Simulation summary

Formula & Theory & Minimum Ru–Ta interatomic distance [Å] \\
\hline
TaSi2(10-12) slab with one Ru atom substituted at the Ta site 0.8 Å below its Si-terminated surface & rev-vdW-DF2 & 3.01 \\